O24 Tm3 Y13 (P1) | r2SCAN meta-GGA | density 5.76 g/cm³ | energy relative to competing phases 2 meV per atom
MgSi2Se5 (C2/m) | PET-MAD, harmonic, on a structure that the potential relaxed and DFT didn't | lowest Γ-point optical phonon frequency from a machine-learned potential (negative if imaginary) 48 cm-1 | highest Γ-point phonon frequency without LO-TO splitting (machine-learning potential) 483 cm-1 | minimum phonon frequency over cell-doubling q-points with a machine-learned interatomic potential (negative values denote imaginary frequencies) 17 cm-1 | wavenumber of the largest imaginary mode from a machine-learned force field (written as negative, 0 if absent) 0 cm-1 | phonon ω$_{max}$ (MLIP) 503 cm-1 | average vibrational frequency calculated with a machine-learned force field 205 cm-1
Hf3Zn2 (I4/mmm), (110) surface | r2SCAN meta-GGA | specific surface energy 2.01 J m-2
S4 W1 Zn1 (I$\bar{4}$) | r²SCAN+rVV10 | calculated E$_g$ 0.90 eV